Simulation summary

HSE06 run on CaBi2F8 (I4/mmm) finished: electron effective mass m* = 0.53 m_0
vdW-DF2 run on LaCoPoO6 (P312) finished: electron effective mass m* = 1.32 m_0